1. clean TiN(100), reaction [C6H4N3]* + Mo(CO)6 → [C6H4N3]Mo(CO)5* + CO at a full inhibitor layer of benzotriazole (bound by benzotriazole → C6H4N3* + ½ H2; 5.0 per nm²), less one molecule per cell,, supercell area 1.78 nm², p_gas = 10 Pa: transition-state theory on rev-vdW-DF2//r²SCAN+rVV10 (remark: not checked against measurements; from a constrained structure, not a true saddle; with estimated vibrations) log10 of the rate constant of the reaction from the adsorbed state in s⁻¹ (250 °C) -33.1
2. hydroxylated monoclinic ZrO2 (-111) surface with a bridging OH density of 4.5 nm⁻², reaction Si(nPr)(OMe)3 → Si(nPr)(OMe)2* + OMe* (with one of the surface's OH pulled off it and onto the Si; Si(nPr)(OMe)3 = trimethoxy(propyl)silane), supercell area 1.33 nm², p_gas = 10 Pa: transition-state theory on optB88-vdW//r²SCAN+rVV10 (remark: r2SCAN+rVV10 missed its lab check on sticking probabilities; a higher saddle may lie on the way; includes a rearrangement of the surface; with estimated vibrations) log10 of the rate constant of the reaction from the adsorbed state in s⁻¹ (250 °C) 6.8
3. amorphous SiO2 with 4.1 OH/nm², reaction O-H* + HfCl4 → O-HfCl3* + HCl at a full inhibitor layer of phenylphosphonic acid (bound by PhPO3H2 + OH* → PC6H6O3* + H2O; 3.4 per nm²), less one molecule per cell,, supercell area 1.45 nm², p_gas = 10 Pa: transition-state theory on optB88-vdW//r²SCAN+rVV10 (remark: not checked against measurements; one patch of a glass that a learned potential made; the slab has a lower form; with estimated vibrations) log10 of the rate constant of the reaction from the adsorbed state in s⁻¹ (250 °C) -2.5
4. product state of O-H* + MoCp2H2 → O-MoH(C5H5)2* + H2 on a-HfO2 at 6.7 OH nm⁻², reaction MoH(C5H5)2* + H2 → MoH2(C5H5)* + CpH, supercell area 1.19 nm², p_gas = 10 Pa: transition-state theory on HSE06-D3(BJ)//r²SCAN+rVV10 (remark: not checked against measurements; a lower path may exist; one patch of a glass that a learned potential made; the reference surface relaxed to a lower form; with estimated vibrations) log10 of the rate constant of the reaction from the adsorbed state in s⁻¹ (250 °C) -4.6
5. Mo native oxide, modeled as a-MoO3 with 4.1 OH/nm², reaction O-H* + Ru(cymene)(chd) → O-Ru(cymene)(chd·H)* (Ru(cymene)(chd) = (1,3-cyclohexadiene)(p-cymene)ruthenium), supercell area 1.46 nm², p_gas = 10 Pa: transition-state theory on HSE06-D3(BJ)//r²SCAN+rVV10 (remark: r2SCAN+rVV10 missed its lab check on sticking probabilities; a lower path may exist; an upper limit; from a constrained structure, not a true saddle; one patch of a glass that a learned potential made; with estimated vibrations) log10 of the rate constant of the reaction from the adsorbed state in s⁻¹ (250 °C) -2.7
6. clean (110) surface of molybdenum, reaction [C5H4N]* + MoF6 → F* + [C5H4N]MoF5* at a full inhibitor layer of pyridine (bound by pyridine → C5H4N* + ½ H2; 4.6 per nm²), supercell area 1.54 nm², p_gas = 10 Pa: transition-state theory on optB88-vdW//r²SCAN+rVV10 (remark: not checked against measurements; each molecule is taken to wait as the bound ion; from a constrained structure, not a true saddle; the adsorbed precursor is ionized, so this holds only at about one per cell; with estimated vibrations) log10 of the rate constant of the reaction from the adsorbed state in s⁻¹ (400 °C) -3.4
7. hydrogen-passivated Si0.5Ge0.5(100)-(2×1) surface with a single H on every dimer atom, reaction Ge-H* + PH2(tBu) → Ge-PH2* + isobutane (PH2(tBu) = (tert-butyl)phosphine), supercell area 1.22 nm², p_gas = 10 Pa: transition-state theory on ωB97M-V//r²SCAN+rVV10 (remark: r2SCAN+rVV10 missed its lab check on sticking probabilities; a lower path may exist; a structure isn't fully relaxed; its electronic state is in doubt; one random arrangement of the alloy; with estimated vibrations) log10 of the rate constant of the reaction from the adsorbed state in s⁻¹ (250 °C) -20.5
8. Cu2O(100) with 5.6 bridging OH per nm² (a model of copper's native oxide), carrying the product of O-H* + MoOCl4 → O-MoOCl3* + HCl, reaction MoOCl3* + H2 → MoHCl3(OH)*, 1.43 nm² cell, gas at 10 Pa: transition-state theory on HSE06-D3(BJ)//r²SCAN+rVV10 (remark: not checked against measurements; its electronic state is in doubt; the precursor's own reaction is doubtful; with estimated vibrations) log10 of the rate constant of the reaction from the adsorbed state in s⁻¹ (250 °C) -6.6
9. disordered RuO2 layer on Ru(0001), with 3.8 OH per nm² (a model of ruthenium's native oxide), reaction [C6H5N]H* + Ru(EtCp)2 → [C6H5N]Ru(EtCp)* + EtCpH (Ru(EtCp)2 = bis(ethylcyclopentadienyl)ruthenium) at a full inhibitor layer of aniline (bound by aniline + OH* → C6H6N* + H2O; 3.8 per nm²), less one molecule per cell,, 1.57 nm² cell, gas at 10 Pa: transition-state theory on rev-vdW-DF2//r²SCAN+rVV10 (remark: not checked against measurements; its electronic state is in doubt; one patch of a glass that a learned potential made; with estimated vibrations) log10 of the rate constant of the reaction from the adsorbed state in s⁻¹ (250 °C) -17.8
10. amorphous WO3 with 4.1 OH per nm² (a model of tungsten's native oxide), reaction C6H11* + H2O → C6H12O + H* at a full inhibitor layer of 3-hexyne (bound by hexyne + H* → C6H11*; 2.7 per nm²), 1.46 nm² cell, gas at 10 Pa: transition-state theory on optB88-vdW//r²SCAN+rVV10 (remark: r2SCAN+rVV10 missed its lab check on layers' densities and losses; an approximate top, which may be no true saddle; one patch of a glass that a learned potential made; with estimated vibrations) log10 of the rate constant of the reaction from the adsorbed state in s⁻¹ (250 °C) -7.2
11. clean (0001) surface of ruthenium, reaction [C6H5FN]* + Ru(tmm)(CO)3 → [C6H5FN]Ru(tmm)(CO)2* + CO (Ru(tmm)(CO)3 = tricarbonyl(trimethylenemethane)ruthenium) at a full inhibitor layer of FC6H4NH2 (bound by FC6H4NH2 → C6H5NF* + ½ H2; 2.5 per nm²), supercell area 1.57 nm², p_gas = 10 Pa: transition-state theory on optB88-vdW//r²SCAN+rVV10 (remark: not checked against measurements; an unconfirmed saddle; with estimated vibrations) log10 of the rate constant of the reaction from the adsorbed state in s⁻¹ (250 °C) -0.9
12. Si(100)-(2×1), with one NH2 and one H on each dimer, and every NH2 on the same side of the row, reaction MoCl5 → MoCl5* (in which the surface's Si-Si bond parts), 1.18 nm² cell, gas at 10 Pa: transition-state theory on optB88-vdW//r²SCAN+rVV10 (remark: r2SCAN+rVV10 missed its lab check on sticking probabilities; includes a rearrangement of the surface; the adsorbed molecule has a nearly broken bond; with estimated vibrations) log10 of the rate constant of the reaction from the adsorbed state in s⁻¹ (250 °C) -0.7
13. GaN(0001) fully covered by OH and H2O in a 3:1 ratio, one per top Ga site, reaction MoCl5 → MoCl5* (in which the surface's O-H bond parts), supercell area 1.05 nm², p_gas = 10 Pa: transition-state theory on rev-vdW-DF2//r²SCAN+rVV10 (remark: this method missed its lab check on sticking probabilities; a lower, reacted state exists; from a constrained structure, not a true saddle; includes a surface proton's move; the polar slab has an unscreened field; the slab has a lower form; with estimated vibrations) log10 of the rate constant of the reaction from the adsorbed state in s⁻¹ (250 °C) 0.4
14. bare C54-TiSi2(001), reaction Ru(C6H6)(chd) → Ru(C6H6)* + chd* (Ru(C6H6)(chd) = (benzene)(1,3-cyclohexadiene)ruthenium), 1.57 nm² cell, gas at 10 Pa: transition-state theory on rev-vdW-DF2//r²SCAN+rVV10 (remark: this method missed its lab check on sticking probabilities; from a constrained structure, not a true saddle; the adsorbed molecule has a nearly broken bond; the slab has a lower form; with estimated vibrations) log10 of the rate constant of the reaction from the adsorbed state in s⁻¹ (250 °C) 5.7
15. clean (110) surface of tungsten, reaction [C4H9S]* + Ru(tmm)(CO)3 → [C4H9S]Ru(tmm)(CO)2* + CO (Ru(tmm)(CO)3 = tricarbonyl(trimethylenemethane)ruthenium) at a full inhibitor layer of butanethiol (bound by BuSH → C4H9S* + ½ H2; 6.1 per nm²), less one molecule per cell,, supercell area 1.48 nm², p_gas = 10 Pa: transition-state theory on optB88-vdW//r²SCAN+rVV10 (remark: not checked against measurements; from a constrained structure, not a true saddle; the reference layer relaxed to a lower form; the top may be a constrained point on the way into the layer; with estimated vibrations) log10 of the rate constant of the reaction from the adsorbed state in s⁻¹ (250 °C) -11.0
16. amorphous Si3N4 with 4.3 NH2 and 4.3 NH per nm², reaction Mo(C6H6)2 → Mo(C6H6)* + C6H6 at a full inhibitor layer of acetylacetone (enol) (bound by Hacac + NH2* → C5H7O2* + NH3; 3.4 per nm²), less one molecule per cell,, 1.16 nm² cell, gas at 10 Pa: transition-state theory on HSE06-D3(BJ)//r²SCAN+rVV10 (remark: not checked against measurements; an unconfirmed saddle; an upper limit; its edge-sharing tetrahedra may be unusually reactive; one patch of a glass that a learned potential made; the slab has a lower form; with estimated vibrations) log10 of the rate constant of the reaction from the adsorbed state in s⁻¹ (250 °C) -15.2
17. clean (100) surface of copper, reaction Hf(NMe2)4 → C8H23HfN4* + H* (by C-H scission; Hf(NMe2)4 = tetrakis(dimethylamido)hafnium) at a full inhibitor layer of butanethiol (bound by BuSH → C4H9S* + ½ H2; 5.9 per nm²), supercell area 1.01 nm², p_gas = 10 Pa: transition-state theory on rev-vdW-DF2//r²SCAN+rVV10 (remark: not checked against measurements; a surface atom is drawn up, over an unknown barrier; from a constrained structure, not a true saddle; with estimated vibrations) log10 of the rate constant of the reaction from the adsorbed state in s⁻¹ (250 °C) -29.7
18. wurtzite CoO(0001) with 5.7 bridging OH per nm² (a model of cobalt's native oxide), reaction O-H* + Hf(NMe2)4 → O-Hf(NMe2)3* + HNMe2 (Hf(NMe2)4 = tetrakis(dimethylamido)hafnium) at a full inhibitor layer of butylphosphonic acid (bound by BuPO3H2 → PC4H10O3* + H*; 2.8 per nm²), 1.40 nm² cell, gas at 10 Pa: transition-state theory on rev-vdW-DF2//r²SCAN+rVV10 (remark: not checked against measurements; a surface atom is drawn up, over an unknown barrier; an unconfirmed saddle; other bonds change too; the true top may be higher; this method nearly closes the oxide's gap; with estimated vibrations) log10 of the rate constant of the reaction from the adsorbed state in s⁻¹ (250 °C) 10.9
19. bare cubic-phase TaN(100) with a distortion, reaction MoO2Cl2 → MoO2Cl* + Cl* at a full inhibitor layer of aniline (bound by aniline → C6H6N* + ½ H2; 3.9 per nm²), supercell area 1.54 nm², p_gas = 10 Pa: transition-state theory on optB88-vdW//r²SCAN+rVV10 (remark: not checked against measurements; a surface atom is drawn up, over an unknown barrier; from a constrained structure, not a true saddle; its electronic state is in doubt; the adsorbed precursor is ionized, so this holds only at about one per cell; the ideal slab's distortion is peculiar to this cell; the top may be a constrained point on the way into the layer; with estimated vibrations) log10 of the rate constant of the reaction from the adsorbed state in s⁻¹ (400 °C) 5.5
20. clean NiAl(110), reaction HfCp(NMe2)3 → Hf(NMe2)3* + C5H5* (HfCp(NMe2)3 = (cyclopentadienyl)tris(dimethylamido)hafnium), supercell area 0.92 nm², p_gas = 10 Pa: transition-state theory on optB88-vdW//r²SCAN+rVV10 (remark: r2SCAN+rVV10 missed its lab check on sticking probabilities; a lower path may exist; crowded by its periodic images; with estimated vibrations) log10 of the rate constant of the reaction from the adsorbed state in s⁻¹ (250 °C) -5.6